First-principles data

In3P2SCl (Pmn2_1, orthorhombic) was studied in r²SCAN+rVV10, where its density ρ equals 4.20 g/cm^3, its decomposition energy (negative if stable) equals 45 meV per atom and its cohesive energy equals 3.39 eV atom⁻¹.
Within r²SCAN+rVV10, SrZrP2 (R-3m, rhombohedral) is found to have a density ρ of 4.37 g/cm^3, a decomposition energy (negative if stable) of -27 meV per atom, a cohesive energy of 5.20 eV atom⁻¹ and an electronic DOS g(EF) of 0.10 per eV per atom.
Within r²SCAN, NaMo2O6 (Fm-3m) is found to have a density ρ of 4.62 g/cm^3, a decomposition energy (negative if stable) of 34 meV per atom, a cohesive energy of 5.40 eV atom⁻¹ and an electronic DOS g(EF) of 0.16 per eV per atom.
Tl3Bi2I9 (P-3m1, trigonal) was studied in r²SCAN+rVV10, where its density ρ equals 5.76 g/cm^3, its decomposition energy (negative if stable) equals 97 meV per atom and its cohesive energy equals 2.32 eV atom⁻¹.